DFT results

a free-standing (111) film of 5 cation layers cut from polar orthorhombic (Pca21) ZrO2, polar axis c, with 2 × (O replaced by NH) on each face per 46 Å² cell by r²SCAN+rVV10 (remark: not checked against measurements) → mean bond length of NH bound to 3 cations (at the polarization's positive face) 2.30 Å, mean Bader charge of NH bound to 3 cations (at the polarization's positive face) -1.25 e, mean bond length of O bound to 2 cations (at the polarization's positive face) 2.02 Å, mean Bader charge of O bound to 2 cations (at the polarization's positive face) -1.29 e, mean bond length of O bound to 3 cations (at the polarization's positive face) 2.15 Å, mean Bader charge of O bound to 3 cations (at the polarization's positive face) -1.36 e
m-HfO2 (011) slab in vacuum (P21/c, 8 cation layers), NH substituted for O on both faces, 1 per face per 37 Å² cell by r²SCAN+rVV10 (remark: not checked against measurements) → mean bond length of NH bound to 3 cations (at the surface) 2.30 Å, mean Bader charge of NH bound to 3 cations (at the surface) -1.23 e, mean bond length of O bound to 2 cations (at the surface) 1.97 Å, mean Bader charge of O bound to 2 cations (at the surface) -1.22 e, mean bond length of O bound to 3 cations (at the surface) 2.10 Å, mean Bader charge of O bound to 3 cations (at the surface) -1.32 e